Simulation summary

| crystal | space group | theory | unscreened plasma energy of free electrons [eV] | least unscreened plasma energy over polarisations [eV] | lowest plasmon [eV] | sunlight absorbed by an opaque piece [%] | daylight through a 10 nm film [%] | width of hyperbolic range [eV] |
|---|---|---|---|---|---|---|---|---|
| In₅RuSc | P4/mmm, no. 123 | DFT (r2SCAN) | 4.32 | 4.10 | 12.62 | 43 | 21 | 0.00 |